Computed values

the reaction Hf(NH)I* → Hf(NH)* + I* on Hf/N-terminated HfN(100) by rev-vdW-DF2 (remark: the program warned about an electronic state; close to its periodic image, so may depend on the cell's size) => Hf-I bond length in the transition state (breaking bond) 4.71 Å, abs(ν_imag) at the TS, rigid slab 8 cm^-1, Bader charge on the adsorbate in the transition state (net) -0.77 e, zero-point energy correction to the forward activation energy -0.01 eV
Ge (Fd-3m) with In on 0.781% of the Ge sites (3.4×10²⁰ cm⁻³), periodic array of neutral dopants, at the undoped r2SCAN lattice, no spin-orbit coupling, conduction band edge taken at L by r²SCAN (remark: not checked against measurements) => doping-induced energy shift of the bottom level of the split CB edge manifold 0.015 eV, unfolded spectral weight of the lowest component of the split conduction band minimum 74 %, dopant-induced shift of the second-lowest CBM sublevel 0.086 eV, Bloch spectral weight of the next-to-lowest level of the split CB edge 19 %
rupture of the Si–O linkage of Si(OH)2F-OSi(OH)3 (a molecular model of SiO2) on attack by HF together with H3PO4 in water, with 3 extra water molecules treated explicitly, 1 mol L⁻¹ preassembled etchant, via an associative pathway by r2SCAN-D4/SMD//B3LYP-D4 (remark: this method missed its lab check) => reactant-complex free energy at 25 °C, referenced to the free reactants 5.5 kJ mol⁻¹, ΔG_TS1 referenced to the separate reactants (Si–F bond making and H transfer, T = 25 °C) 31.8 kJ mol⁻¹, relative free energy ΔG of the adduct IM1 at 25 °C (separated reactants taken as zero) 12.3 kJ mol⁻¹, ΔG‡(TS2, H transfer) measured from the separated reactants at 25 °C 30.4 kJ mol⁻¹, Gibbs free energy of the second intermediate (adduct) relative to the separated reactants at 25 °C 28.5 kJ mol⁻¹, ΔG of the product complex vs. separated reactants (25 °C) 3.3 kJ mol⁻¹
amorphous multicomponent oxide with In, Ga and Zn cations in a mole ratio of 1:3:6, Zn atom (bonded to 4 O at 1.91 to 2.03 Å), defect-free, melt-quenched sample 4 by r2SCAN with semicore states (remark: such values missed their lab check; a learned potential made the glass) => C_Q(⁶⁷Zn) 24.7 MHz
gas-phase dissociation MnMe2 → MnMe + CH3 by PBE0-D3(BJ)//ωB97X-D3(BJ) (remark: not checked against measurements; a ground state's spin is unsure) => BDE at 0 K 2.69 eV
Ga2S3 analogue of monolayer α-In2Se3, biaxial strain ε = -4%, relaxation started from a polar configuration, tetrahedrally coordinated metal below and octahedrally coordinated metal above by PBEsol (remark: not checked against measurements) => valence-band maximum (VBM) vs. vacuum above the slab -6.438 eV, vacuum-aligned CBM (top-side vacuum reference) -4.897 eV
amorphous multicomponent oxide with In, Ga and Zn cations in a mole ratio of 3:1:1, O atom (neighbours Zn at 1.86 Å (which has 3 O), Zn at 1.93 Å (4 O), Zn at 1.94 Å (4 O); 3.38 Å from the defect) at an O vacancy holding one H (charge -1; as H on metal; the missing O was bonded to 2 In and 1 Zn; nearest metals Ga at 1.1 Å, Zn at 1.8 Å, Zn at 2.0 Å, In at 3.3 Å and Zn at 3.4 Å) by HSE06 on r2SCAN geometries (remark: such values missed their lab check; a learned potential made the glass; it may ionize in a larger cell; metals trap two of the electrons, and in HSE06 such forms are almost never as stable as charge +1) => oxygen-17 quadrupolar coupling C_Q 3.90 MHz, η_Q 0.31
gas-phase ion-pair formation e⁻ + InCl2(OMe) → InCl2⁻ + OCH3⁺ (rearranged) + e⁻ by r2SCAN-D4//ωB97X-D3(BJ) (remark: not checked against measurements) => thermochemical reaction threshold ΔE(0 K) 6.87 eV
Hf0.5Zr0.5O2:(Al,F) in the polar Pca2₁ phase, 12.5% cation-site Al and 6.25% anion-site F, unstressed, one Hf14Zr14Al4O60F4 SQS, uniform polarization inversion, SA-type oxygen displacement across the cation planes, Pbcm structure on the path by LDA (remark: the same calculation in r2SCAN+rVV10 missed its lab check; a more distorted form of the stress-free polar phase is lower; real films switch at far lower fields) => intrinsic coercive field for forward switching, from the steepest slope of the energy path 18.9 MV/cm, intrinsic E_c from the steepest slope of the path (backward) 16.1 MV/cm
wurtzite-structure AlN with an overall cation-site La fraction of 16.7% and the dopants placed only in every other basal plane, fully relaxed Al40La8N48 supercell by PBEsol => low-frequency dielectric constant for E ⊥ c, clamped cell 12.28, static dielectric constant parallel to c at constant strain, ε_∥^S 12.46
a-TiO2, reaction Ti-O + H2O → Ti-OH + H-O of one molecule with one Ti-O bond, attack on Ti bonded to 6 O, cleaving one typical 2.02 Å bond to O that links 3 Ti, at 101° and 138° to that bond by transition-state theory on r2SCAN+rVV10 (remark: not checked against measurements; a learned potential made the glass; other bonds change too; includes the molecule's move from another atom, where it may react more easily; rough, as the saddle's unstable mode wasn't resolved; the attacked bond doesn't fully break; a higher saddle may lie on the way; no tunnelling or back reaction) => log10 of the pre-exponential factor in s⁻¹ at 25 °C, including the zero-point contribution 13.0, log10 of the pre-exponential factor in s⁻¹ at 400 °C, including the zero-point contribution 13.0, log10 of the pre-exponential factor in s⁻¹ at 900 °C, including the zero-point contribution 12.9
hydroxyl-terminated bixbyite In2O3(111) (3.4 bridging OH nm⁻²) with an additional 3.4 HF nm⁻² adsorbed, periodic surface cell, 1.78 nm² in area by r2SCAN+rVV10 (remark: a rebuilt layer, which a real surface needn't reach; from a provisional projection) => mean F-In ICOHP for added F bonded to 1 In -4.56 eV, ICOBI-derived mean bond order of F–In bonds formed by added F having 1 In in the first coordination shell 0.45